First-principles data

Formula & Space group & Method & Result \\
\hline
Al4PN3 & P-43m & WC & computed band gap 0.00 eV \\
In2LuGe & P4/mmm & PW91 & volume 22.9 Å³ per atom \\